DFT results

Q: What does GFN1-xTB (tight binding) give for Chevrel-phase Mo6InSe8?
A: The electronic density of states near the Fermi level (within about 0.4 eV) is 0.751 states/eV per atom.

Task: estimate the SevenNet-0+D3(BJ) (machine-learned potential) result for 1T-SnSe2.
Answer: ΔEf -0.42 eV/atom
Experiment gives it a formation enthalpy of -121.34 kJ/mol, or -0.41919 eV/atom.

Q: What does PBE give for Fe3C2 (space group I4/mmm)?
A: The magnetization M is 0.85 μ_B/atom.

Task: estimate the r2SCAN+rVV10 result for a freestanding sheet of ZrPI.
Answer: calculated maximum bandgap in the neighbourhood of the Fermi energy 1.930 eV and calculated energy gap between occupied and unoccupied states 1.930 eV